DFT results

MgB₂C₂ (0001) in No. 162 was studied in DFT-PBEsol (remark: may be polar), where its E_surf equals 1.2 J m-2.

TiTaFeCoAs₂ (010) in No. 25 (ISPIN = 1) was studied in DFT-r2SCAN, where its E_surf equals 2.4 J m-2.

V₆WRu (100) in No. 139 was studied in DFT-r2SCAN, where its WF equals 4.8 eV.

C on N's site in KP4N7 in Pnma was studied in r2SCAN, against HSE06's band edges, where its defect donor level below the conduction band edge equals 5.08 eV, its min(ET − EV, EC − ET) for the deepest defect level equals 1.64 eV, its acceptor energy level EA measured from the top of the valence band equals 1.64 eV and its classical capture barrier equals 2.31 eV.

Within DFT-HSE06, Ba₂BiVO₆ in No. 36 is found to have a calculated energy band gap of 4.0 eV.

Within DFT-r2SCAN, TbNiRhAs2 in P4/nmm is found to have a V/N of 17 Å^3/atom.

Within r2SCAN+rVV10, a neutral Te monovacancy in Li₂Sr₄BiAsTe₂ in No. 59 (under tellurium-rich conditions) is found to have an energy of formation of 4.5 eV.

Within DFT-r2SCAN, V₁₂WN₃ in No. 2 is found to have a V/N of 12 Å^3/atom.